Calculated properties

1. monoclinic Ac₄AuS₇ (No. 12): r2SCAN+rVV10 Au 5d electron count per atom (filled states) 9.3, Au 5d-band center vs. E_F (occupied states) -4.88 eV, Ac 6d electron count per atom (filled states) 1.7, Ac 5f electron count per atom (filled states) 0.4, Ac 5f-band center vs. E_F (occupied states) -2.76 eV, S 3p electron count per atom (filled states) 4.6
2. cubic CoIrCuSi (No. 216): DFT-r2SCAN Co 3d electron count per atom (filled states) 7.9, Co 3d-band center vs. E_F (occupied states) -2.29 eV, Ir 5d electron count per atom (filled states) 8.2, Ir 5d-band center vs. E_F (occupied states) -3.77 eV, Cu 3d electron count per atom (filled states) 9.7, Cu 3d-band center vs. E_F (occupied states) -3.26 eV
3. TlCu4Se3 (P4/mmm): DFT-r2SCAN Tl 6s electron count per atom (filled states) 1.9, Tl 6s-band center vs. E_F (occupied states) -5.22 eV, Tl 6p electron count per atom (filled states) 1.0, Cu 3d electron count per atom (filled states) 9.7, Cu 3d-band center vs. E_F (occupied states) -2.35 eV, Se 4p electron count per atom (filled states) 4.8
4. HfGeSi (Cmcm): DFT-r2SCAN Hf 5d electron count per atom (filled states) 3.3, Hf 5d-band center vs. E_F (occupied states) -3.40 eV, Ge 4s electron count per atom (filled states) 1.3, Ge 4s-band center vs. E_F (occupied states) -9.59 eV, Ge 4p electron count per atom (filled states) 2.7, Ge 4p-band center vs. E_F (occupied states) -4.24 eV
5. tetragonal NbMn₂Pt₃ (No. 123): DFT-r2SCAN Nb 4d electron count per atom (filled states) 4.2, Nb 4d-band center vs. E_F (occupied states) -2.67 eV, Mn 3d electron count per atom (filled states) 5.5, Mn 3d-band center vs. E_F (occupied states) -3.39 eV, Pt 5d electron count per atom (filled states) 9.0, Pt 5d-band center vs. E_F (occupied states) -3.87 eV
6. monoclinic Rb₂BaCdBr₆ (No. 14): r2SCAN+rVV10 Br 4p electron count per atom (filled states) 5.7, Br 4p-band center vs. VBM (occupied states) -0.72 eV
7. tetragonal VRh₄Ga₃ (No. 123): DFT-r2SCAN V 3d electron count per atom (filled states) 3.7, V 3d-band center vs. E_F (occupied states) -1.80 eV, Rh 4d electron count per atom (filled states) 8.4, Rh 4d-band center vs. E_F (occupied states) -3.22 eV, Ga 4s electron count per atom (filled states) 1.0, Ga 4s-band center vs. E_F (occupied states) -8.06 eV
8. triclinic C₁₀H₄Fe₂O₇S (No. 2): r2SCAN+rVV10 Fe 3d electron count per atom (filled states) 6.8, Fe 3d-band center vs. VBM (occupied states) -1.88 eV, H 1s electron count per atom (filled states) 0.6, H 1s-band center vs. VBM (occupied states) -4.69 eV, C 2p electron count per atom (filled states) 2.4, C 2p-band center vs. VBM (occupied states) -5.27 eV
9. SrGaGe (P63/mmc): DFT-r2SCAN Ga 4s electron count per atom (filled states) 1.2, Ga 4s-band center vs. E_F (occupied states) -6.87 eV, Ga 4p electron count per atom (filled states) 2.4, Ga 4p-band center vs. E_F (occupied states) -3.12 eV, Ge 4s electron count per atom (filled states) 1.4, Ge 4s-band center vs. E_F (occupied states) -8.89 eV
10. Fe3NiB2 (Fmm2): DFT-r2SCAN Fe 3d electron count per atom (filled states) 6.7, Fe 3d-band center vs. E_F (occupied states) -2.99 eV, Ni 3d electron count per atom (filled states) 8.7, Ni 3d-band center vs. E_F (occupied states) -2.78 eV, B 2p electron count per atom (filled states) 2.8, B 2p-band center vs. E_F (occupied states) -5.22 eV
11. KY(BH4)4 (Cmcm): DFT-r2SCAN K 3p electron count per atom (filled states) 6.0, K 3p-band center vs. VBM (occupied states) -10.89 eV, Y 4d electron count per atom (filled states) 1.6, Y 4d-band center vs. VBM (occupied states) -1.77 eV, B 2p electron count per atom (filled states) 2.7, B 2p-band center vs. VBM (occupied states) -0.81 eV
12. Ag2CuGeTe4 (I-4): r2SCAN+rVV10 Ge 4p electron count per atom (filled states) 2.4, Te 5s electron count per atom (filled states) 1.8, Te 5s-band center vs. E_F (occupied states) -11.31 eV, Te 5p electron count per atom (filled states) 4.5, Te 5p-band center vs. E_F (occupied states) -2.77 eV
13. cubic LiScNiSn (No. 216): DFT-r2SCAN Sc 3d electron count per atom (filled states) 2.1, Sc 3d-band center vs. VBM (occupied states) -1.87 eV, Ni 3d electron count per atom (filled states) 8.9, Ni 3d-band center vs. VBM (occupied states) -1.89 eV, Sn 5s electron count per atom (filled states) 1.4, Sn 5s-band center vs. VBM (occupied states) -8.17 eV
14. monoclinic TlHgInI₂ (No. 11): r2SCAN+rVV10 Tl 6s electron count per atom (filled states) 1.9, Tl 6s-band center vs. VBM (occupied states) -4.68 eV, Tl 6p electron count per atom (filled states) 1.2, Hg 5d electron count per atom (filled states) 10, Hg 5d-band center vs. VBM (occupied states) -6.08 eV, In 5s electron count per atom (filled states) 1.9
15. C10H10AgN3O5 (P-1): r2SCAN+rVV10 N 2p electron count per atom (filled states) 3.0, N 2p-band center vs. VBM (occupied states) -5.81 eV, H 1s electron count per atom (filled states) 0.6, H 1s-band center vs. VBM (occupied states) -6.67 eV
16. monoclinic EuSn(PO₄)₂ (No. 12): DFT-r2SCAN Sn 5p electron count per atom (filled states) 0.7, Sn 5p-band center vs. E_F (occupied states) -9.58 eV, P 3p electron count per atom (filled states) 1.0, P 3p-band center vs. E_F (occupied states) -9.42 eV, O 2p electron count per atom (filled states) 4.7, O 2p-band center vs. E_F (occupied states) -7.05 eV
17. Gd6RhCl10 (P-1): r2SCAN+rVV10 Cl 3p electron count per atom (filled states) 5.4, Cl 3p-band center vs. VBM (occupied states) -6.00 eV
18. tetragonal Ca₂FeCoB₂ (No. 115): r2SCAN+rVV10 Fe 3d electron count per atom (filled states) 7.0, Fe 3d-band center vs. E_F (occupied states) -2.21 eV, Co 3d electron count per atom (filled states) 7.9, Co 3d-band center vs. E_F (occupied states) -2.21 eV, B 2p electron count per atom (filled states) 2.8, B 2p-band center vs. E_F (occupied states) -3.19 eV
19. hexagonal Ni₂TiGe (No. 194): DFT-r2SCAN Ni 3d electron count per atom (filled states) 8.8, Ni 3d-band center vs. E_F (occupied states) -2.57 eV, Ti 3d electron count per atom (filled states) 2.9, Ti 3d-band center vs. E_F (occupied states) -2.33 eV, Ge 4s electron count per atom (filled states) 1.4, Ge 4s-band center vs. E_F (occupied states) -9.97 eV
20. trigonal Pt₄Cu₇Au (No. 164): DFT-r2SCAN Pt 5d electron count per atom (filled states) 9.1, Pt 5d-band center vs. E_F (occupied states) -3.57 eV, Cu 3d electron count per atom (filled states) 9.8, Cu 3d-band center vs. E_F (occupied states) -2.57 eV, Au 5d electron count per atom (filled states) 9.7, Au 5d-band center vs. E_F (occupied states) -5.03 eV
21. orthorhombic Y₃InS₆ (No. 36): DFT-r2SCAN Y 4d electron count per atom (filled states) 1.7, In 5s electron count per atom (filled states) 0.9, In 5s-band center vs. VBM (occupied states) -6.38 eV, In 5p electron count per atom (filled states) 1.5, S 3p electron count per atom (filled states) 4.8, S 3p-band center vs. VBM (occupied states) -1.98 eV
22. ThPtGa (P-62m): DFT-r2SCAN Ga 4s electron count per atom (filled states) 1.1, Ga 4s-band center vs. E_F (occupied states) -6.53 eV, Ga 4p electron count per atom (filled states) 2.1, Ga 4p-band center vs. E_F (occupied states) -2.84 eV
23. tetragonal Sr₂Rh₄Ga₃Sn (No. 115): DFT-r2SCAN Sn 5s electron count per atom (filled states) 1.4, Sn 5s-band center vs. E_F (occupied states) -7.91 eV, Sn 5p electron count per atom (filled states) 2.6, Sn 5p-band center vs. E_F (occupied states) -3.37 eV
24. monoclinic Ba₂Pd(AsO₄)₂ (No. 12): DFT-r2SCAN Ba 5p electron count per atom (filled states) 5.9, Ba 5p-band center vs. VBM (occupied states) -11.03 eV, Pd 4d electron count per atom (filled states) 8.5, Pd 4d-band center vs. VBM (occupied states) -1.29 eV, As 4s electron count per atom (filled states) 0.5, As 4s-band center vs. VBM (occupied states) -8.86 eV
25. ZnMn3F8 (C222): r2SCAN+U Zn 3d electron count per atom (filled states) 10, Zn 3d-band center vs. VBM (occupied states) -4.64 eV, Mn 3d electron count per atom (filled states) 5.1, Mn 3d-band center vs. VBM (occupied states) -1.73 eV, F 2p electron count per atom (filled states) 5.8, F 2p-band center vs. VBM (occupied states) -4.30 eV
26. hexagonal SrTa₃Se₆ (No. 193): r2SCAN+rVV10 Ta 5d electron count per atom (filled states) 4.0, Ta 5d-band center vs. E_F (occupied states) -2.76 eV, Se 4p electron count per atom (filled states) 4.5, Se 4p-band center vs. E_F (occupied states) -3.58 eV
27. monoclinic Pd₈Si₂As (No. 12): DFT-r2SCAN As 4p electron count per atom (filled states) 3.5, As 4p-band center vs. E_F (occupied states) -4.79 eV
28. triclinic C₂₄H₃₈N₈O₈ (No. 2): r2SCAN+rVV10 N 2p electron count per atom (filled states) 3.7, N 2p-band center vs. VBM (occupied states) -5.67 eV
29. orthorhombic Ba₂CaBiO₅ (No. 36): DFT-r2SCAN Ba 5p electron count per atom (filled states) 5.9, Ba 5p-band center vs. E_F (occupied states) -11.81 eV, Bi 6s electron count per atom (filled states) 1.4, Bi 6s-band center vs. E_F (occupied states) -9.36 eV, Bi 6p electron count per atom (filled states) 1.3, Bi 6p-band center vs. E_F (occupied states) -4.75 eV
30. monoclinic SrGe₂I₆ (No. 12): r2SCAN+rVV10 Ge 4s electron count per atom (filled states) 2.0, Ge 4s-band center vs. VBM (occupied states) -6.35 eV, Ge 4p electron count per atom (filled states) 1.9, I 5p electron count per atom (filled states) 5.3, I 5p-band center vs. VBM (occupied states) -1.72 eV
31. rhombohedral K₄Ce₃PuSe₈ (No. 166): r2SCAN+rVV10 Pu 5f electron count per atom (filled states) 5.3, Pu 5f-band center vs. VBM (occupied states) -1.15 eV, Se 4p electron count per atom (filled states) 4.8, Se 4p-band center vs. VBM (occupied states) -2.70 eV
32. trigonal CsIrZnH₆ (No. 149): DFT-r2SCAN H 1s electron count per atom (filled states) 1.3, H 1s-band center vs. VBM (occupied states) -3.15 eV